According to optB88-vdW//rev-vdW-DF2, RuOF(ads) → RuF(ads) + O(ads) on Ru(0001) at an O precoverage of 3.9 nm⁻² (simulation cell of 1.02 nm² in the surface plane) (remark: the same calculation in rev-vdW-DF2 missed its lab check on clean surfaces' barriers) has an E_a from the adsorbed reactant of 0.34 eV, an activation energy of the reverse reaction from the separately adsorbed products of 0.53 eV and a difference in gas-referenced transition-state energy between the covered and clean surfaces (covered − clean) of 0.76 eV.
At the RPBE//rev-vdW-DF2 level, the surface reaction SiF₄_ads → SiF₃_ads + F_ads on single-crystal Mo(111) (remark: DFT didn't follow the whole path; the reactant is unbound in this method, so this means little) shows an E_a from the adsorbed reactant of 0.20 eV.